First-principles data

r2SCAN+rVV10 gives a rearranged form of amorphous Si3N4 with F and NH, after adsorbing 6.9 HF per nm² (1.16 nm² cell) (remark: a rebuilt layer, which a real surface needn't reach; from a provisional projection; one patch of a glass that a learned potential made) a mean F-Si ICOHP for added F bonded to 1 Si of -8.83 eV and an ICOBI_avg (F–Si) for added F with 1 F–Si bonds of 0.65.